formula & space group & system & functional & DMFT band gap in the paramagnetic phase [eV] & maximum persistent local moment μ_loc (one Cartesian component, paramagnetic DMFT) [μB] & largest unscreened (instantaneous) local moment along one axis within DMFT [μB] \\
\hline
Al2CrO4 & I41/amd & double counting: following, kelvin: 600 & PBEsol+DMFT at 600 K, paramagnetic & 2.5 & 3.9 & 3.92 \\